| compound | space group | functional | remark | energy of mixing from Ga2Se5 and Ga2Te5 in the C2/m structure [meV/atom] |
|---|---|---|---|---|
| Ga2TeSe4 | C2/m, monoclinic | HSE06+D3(BJ) | doubtful: the cell and its end members may not have kept one structure | -72.38 |